Computed values

Q: What does PBEsol give for Si: silicon with 3 N added, in charge state +1, structure 867891?
A: The energy change from the start is -2.80 eV.